Simulation summary

When a C atom (in C3H9O4Si; bonded to 3 H and C) of the adsorbed product of the step O-SiHMe(OEt)* + O3 → O-SiH(OEt)(OOOMe)* (earlier: SiHMe(OEt)2 binds at O-H and loses OEt as EtOH) on low-cristobalite SiO2 (101) facet terminated by single silanols at 4.9/nm² (surface coverage 0.61 nm⁻²) is calculated with r2SCAN on r2SCAN+rVV10 geometries (remark: the product may have lower forms), the ground-state Bader charge of C is -0.04 e, the QTAIM charge of C in the presence of the core hole, including the hole's charge is -1.12 e and the number of electrons gained by the adsorbate on core-hole formation from Bader analysis, which overestimates the charge transfer is 0.06. We ran r2SCAN on r2SCAN+rVV10 geometries on a C atom (bonded to H, N and 2 C; one of 2 alike) of intact adsorbed SiH3(NiPr2) on F-terminated m-HfO2(-111) (18.3 F nm⁻²) (surface coverage 0.76 nm⁻²) (remark: the surface is metastable, as it has a lower form; a bond of the surface opens) and found that its ground-state Bader charge of C is 0.43 e, its QTAIM charge of C in the presence of the core hole, including the hole's charge is -0.72 e and its number of electrons gained by the adsorbate on core-hole formation from Bader analysis, which overestimates the charge transfer is 0.08. When a C atom (bonded to 3 H and N; C-N 1.45 Å) of intact adsorbed Mo(NMe2)4 on bare Mo(110) (coverage 0.89 per nm²) is calculated with r2SCAN on r2SCAN+rVV10 geometries (remark: partly dissociated, with a bond stretched by over 18%; the hole is probably overscreened in this small cell; a charge-transfer final state, so the main line may lie higher), the QTAIM charge of C in the presence of the core hole, including the hole's charge is -0.77 e and the number of electrons gained by the adsorbate on core-hole formation from Bader analysis, which overestimates the charge transfer is 0.86. We ran r2SCAN on r2SCAN+rVV10 geometries on a C atom (in C5H4; bonded to H and 2 C, and to Ir of the surface; C-C 1.48 to 1.49 Å, C-surface Ir 2.08 Å; one of 2 alike) of the adsorbed product of the step C5H5* → C5H4* + H* (earlier: Cp is adsorbed alone) on bare Ir(111) (coverage 0.98 per nm²) (remark: the product may have lower forms) and found that its ground-state Bader charge of C is -0.10 e, its QTAIM charge of C in the presence of the core hole, including the hole's charge is -1.11 e, its number of electrons gained by the adsorbate on core-hole formation from Bader analysis, which overestimates the charge transfer is 0.91 and its range (max − min) of C 1s shifts over like atoms in the initial-state approximation is 0.06 eV. We ran r2SCAN on r2SCAN+rVV10 geometries on a C atom (in C8H26HfN4; bonded to 3 H and N; one of 8 alike) of reacted Hf(NMe2)4 (turned into C8H26HfN4 (with H2 from the slab, on O)) on monoclinic ZrO2(001) hydroxylated to 7.5 bridged OH groups/nm² (surface coverage 0.93 nm⁻²) (remark: other products may be lower) and found that its ground-state Bader charge of C is 0.44 e, its QTAIM charge of C in the presence of the core hole, including the hole's charge is -0.72 e, its number of electrons gained by the adsorbate on core-hole formation from Bader analysis, which overestimates the charge transfer is 0.15 and its range (max − min) of C 1s shifts over like atoms in the initial-state approximation is 0.46 eV. We ran r2SCAN on r2SCAN+rVV10 geometries on a C atom (in CO2; bonded to 2 O, and to Si of the surface) of reacted CO2 (inserted into a surface Si-Si bond) on NH2/H-terminated Si(100)-(2×1) (one of each per dimer, all NH2 on the same side of the dimer row) (surface coverage 0.85 nm⁻²) (remark: other products may be lower) and found that its ground-state Bader charge of C is 1.01 e. We ran r2SCAN on r2SCAN+rVV10 geometries on a C atom (in a molecule with no bond to the surface; bonded to 3 H and C; one of 2 alike) of intact adsorbed AlMe2(OiPr) on 1 ML H(fcc)/Ru(0001) (surface coverage 0.99 nm⁻²) (remark: at best metastable, as a reacted form is lower) and found that its ground-state Bader charge of C is 0.00 e, its QTAIM charge of C in the presence of the core hole, including the hole's charge is -1.11 e, its number of electrons gained by the adsorbate on core-hole formation from Bader analysis, which overestimates the charge transfer is 0.23 and its range (max − min) of C 1s shifts over like atoms in the initial-state approximation is 0.11 eV. We ran r2SCAN on (001) cleavage through a layer of interstitial C in tetragonal molybdenum disilicide in I4/mmm (C11b structure with 2.44 C atoms per nm² (equivalently 1 per 4 2D primitive cells), neutral cell, separation between planes 1.33 Å apart, both faces terminated by Si, relaxed fracture surface with C on it) and found that its C Bader charge is -2.16 e, its nearest C–Si separation is 1.768 Å and its z(C) − z(topmost host atom) is 0.25 Å. We ran r2SCAN on r2SCAN+rVV10 geometries on a C atom (in CH3; bonded to 3 H, and to Zn of the surface) of the adsorbed product of the step AlMe2(OiPr) → AlMe(OiPr)* + Me* on clean wz-ZnO(10-10) surface (surface coverage 0.75 nm⁻²) (remark: the product may have lower forms) and found that its ground-state Bader charge of C is -0.26 e, its QTAIM charge of C in the presence of the core hole, including the hole's charge is -1.19 e and its number of electrons gained by the adsorbate on core-hole formation from Bader analysis, which overestimates the charge transfer is 0.40. We ran r2SCAN on r2SCAN+rVV10 geometries on a C atom (in C6H18N3Zr; bonded to 3 H and N; one of 6 alike) of the adsorbed product of the step N-H* + Zr(NMe2)4 → N-Zr(NMe2)3* + HNMe2 on NH-terminated TiN(111) (1 ML of NH on the sites of the next N layer) (surface coverage 1.08 nm⁻²) (remark: an idealized termination; the product may have lower forms) and found that its ground-state Bader charge of C is 0.38 e and its range (max − min) of C 1s shifts over like atoms in the initial-state approximation is 0.39 eV. When a C atom (bonded to H, 2 C and Zr, and to W of the surface; one of 2 alike) of intact adsorbed ZrCp(NMe2)3 on bare W(110) (coverage 0.88 per nm²) is calculated with r2SCAN on r2SCAN+rVV10 geometries (remark: partly dissociated, with a bond stretched by over 18%), the ground-state Bader charge of C is -0.42 e, the QTAIM charge of C in the presence of the core hole, including the hole's charge is -1.16 e, the number of electrons gained by the adsorbate on core-hole formation from Bader analysis, which overestimates the charge transfer is 0.85 and the range (max − min) of C 1s shifts over like atoms in the initial-state approximation is 0.12 eV. We ran r2SCAN on r2SCAN+rVV10 geometries on a C atom (bonded to H, 2 C and Co; one of 5 alike) of intact adsorbed CoCp2 on pristine (010) facet of Pnma NiSi (smallest lattice constant b) (surface coverage 0.89 nm⁻²) (remark: the thin slab distorts; the surface is metastable, as it has a lower form; partly dissociated, with a bond stretched by over 18%; a bond of the surface opens) and found that its ground-state Bader charge of C is 0.04 e, its QTAIM charge of C in the presence of the core hole, including the hole's charge is -1.23 e, its number of electrons gained by the adsorbate on core-hole formation from Bader analysis, which overestimates the charge transfer is 0.84 and its range (max − min) of C 1s shifts over like atoms in the initial-state approximation is 0.21 eV. When a C atom (bonded to 2 C, and to Ru of the surface) of intact adsorbed dicobalt hexacarbonyl tert-butylacetylene on clean (110) surface of RuAl (surface coverage 1.00 nm⁻²) is calculated with r2SCAN on r2SCAN+rVV10 geometries (remark: partly dissociated, with a bond stretched by over 18%; at best metastable, as a reacted form is lower), the ground-state Bader charge of C is -0.24 e, the QTAIM charge of C in the presence of the core hole, including the hole's charge is -1.09 e and the number of electrons gained by the adsorbate on core-hole formation from Bader analysis, which overestimates the charge transfer is 1.10. When Be on C's site in 4H-SiC in P63mc (4H polytype, charge -2, on the C site with 4 Si at 1.89 Å, atom: C with 4 Si at 1.84 to 1.91 Å, 3.1 Å from the defect) is calculated with r2SCAN (remark: metastable, as the same atoms form a lower defect), the ground-state Bader charge of C is -2.75 e and the change in C Bader charge relative to the perfect crystal is -0.02 e. We ran r2SCAN on r2SCAN+rVV10 geometries on a C atom (in C6H7; bonded to 3 H and C) of reacted Pt(MeCp)Me3 (split into C3H9Pt (on Al) and C6H7 (on Al)) on bare Al(111) slab (surface coverage 0.91 nm⁻²) (remark: other products may be lower; the hole is probably overscreened in this small cell; a charge-transfer final state, so the main line may lie higher) and found that its QTAIM charge of C in the presence of the core hole, including the hole's charge is -1.12 e and its number of electrons gained by the adsorbate on core-hole formation from Bader analysis, which overestimates the charge transfer is 0.50. We ran r2SCAN on r2SCAN+rVV10 geometries on a C atom (in C9H9O3Ru; bonded to 2 H, C and Ru; C-C 1.43 Å, C-Ru 2.18 Å) of the adsorbed product of the step Ru(dmbd)(CO)3 → C9H9O3Ru* + H* (Ru(dmbd)(CO)3 dissociates at a C-H bond of one of the diene's methyls; dmbd = 2,3-dimethylbutadiene) on Pt(111), with a quarter layer of O in fcc hollows (2×2) (coverage 0.94 per nm²) (remark: the program warned about the relaxation's electronic state; the product may have lower forms) and found that its ground-state Bader charge of C is -0.15 e, its QTAIM charge of C in the presence of the core hole, including the hole's charge is -1.15 e and its number of electrons gained by the adsorbate on core-hole formation from Bader analysis, which overestimates the charge transfer is 0.83. We ran r2SCAN on r2SCAN+rVV10 geometries on a C atom (in C2H5; bonded to 2 H and C, and to 3 Ta of the surface) of reacted GaEt3 (split into C2H5Ga (on Ta), C2H5 (on Ta), C2H4 (on Ta) and H (on Ta)) on bare Ta(110) slab (surface coverage 0.81 nm⁻²) (remark: other products may be lower) and found that its ground-state Bader charge of C is -0.56 e, its QTAIM charge of C in the presence of the core hole, including the hole's charge is -1.26 e and its number of electrons gained by the adsorbate on core-hole formation from Bader analysis, which overestimates the charge transfer is 0.64. When a C atom (bonded to 3 H and N; one of 4 alike) of intact adsorbed SiH2(NMe2)2 on bare α-Al2O3(0001) (coverage 0.73 per nm²) is calculated with r2SCAN on r2SCAN+rVV10 geometries (remark: partly dissociated, with a bond stretched by over 18%; a bond of the surface opens), the ground-state Bader charge of C is 0.32 e, the QTAIM charge of C in the presence of the core hole, including the hole's charge is -0.78 e, the number of electrons gained by the adsorbate on core-hole formation from Bader analysis, which overestimates the charge transfer is 0.09 and the range (max − min) of C 1s shifts over like atoms in the initial-state approximation is 0.07 eV. When C interstitial at the (111) CTB in cubic silver in Fm-3m is calculated with r2SCAN (VASP), the Bader charge of C at the lowest-energy site in the fault is -0.7 e, the d_min(C–Ag) at the minimum-energy site in the fault is 2.172 Å, the Bader charge on C in the bulk-like region far from the fault is -0.7 e, the shortest C–Ag bond length far from the fault is 2.175 Å and the ΔV_rel at a site remote from the fault plane is 5.2 Å3. We ran r2SCAN on r2SCAN+rVV10 geometries on a C atom (in C10H10La; bonded to H, 2 C and La; one of 10 alike) of reacted LaCp3 (split into C10H10La (on Cu) and C5H5 (on Cu)) on bare Cu(111) slab (surface coverage 1.14 nm⁻²) (remark: other products may be lower) and found that its ground-state Bader charge of C is -0.18 e and its range (max − min) of C 1s shifts over like atoms in the initial-state approximation is 0.12 eV. We ran r2SCAN on r2SCAN+rVV10 geometries on a C atom (in C6H16N, which has no bond to the surface; bonded to 2 H, N and C; one of 3 alike) of reacted NEt3 (turned into C6H16N (with H from the slab, with no bond to the surface)) on anatase TiO2(001) hydroxylated to 4.7 terminal OH groups/nm² (surface coverage 0.78 nm⁻²) (remark: the real surface's full reconstruction is left out; other products may be lower) and found that its ground-state Bader charge of C is 0.27 e, its QTAIM charge of C in the presence of the core hole, including the hole's charge is -0.78 e, its number of electrons gained by the adsorbate on core-hole formation from Bader analysis, which overestimates the charge transfer is 0.08 and its range (max − min) of C 1s shifts over like atoms in the initial-state approximation is 0.35 eV. When a C atom (bonded to 3 H and C; one of 2 alike) of intact adsorbed Ru(EtCp)2 on clean (111) surface of Cu2O (surface coverage 0.81 nm⁻²) is calculated with r2SCAN on r2SCAN+rVV10 geometries (remark: another termination may be more stable; the surface is metastable, as it has a lower form), the ground-state Bader charge of C is -0.01 e, the QTAIM charge of C in the presence of the core hole, including the hole's charge is -1.09 e and the number of electrons gained by the adsorbate on core-hole formation from Bader analysis, which overestimates the charge transfer is 0.11. We ran r2SCAN on r2SCAN+rVV10 geometries on a C atom (bonded to 2 O, and to N of the surface) of intact adsorbed CO2 on clean β-Si3N4(0001) slab (surface coverage 0.67 nm⁻²) (remark: the surface is metastable, as it has a lower form) and found that its ground-state Bader charge of C is 2.09 e. We ran r2SCAN on r2SCAN+rVV10 geometries on a C atom (bonded to 3 H and C; C-C 1.53 Å; one of 3 alike) of intact adsorbed SiH3(NiPr2) on clean (10-10) surface of AlN (surface coverage 1.08 nm⁻²) (remark: at best metastable, as a reacted form is lower) and found that its ground-state Bader charge of C is -0.05 e, its QTAIM charge of C in the presence of the core hole, including the hole's charge is -1.11 e, its number of electrons gained by the adsorbate on core-hole formation from Bader analysis, which overestimates the charge transfer is 0.15 and its range (max − min) of C 1s shifts over like atoms in the initial-state approximation is 0.30 eV.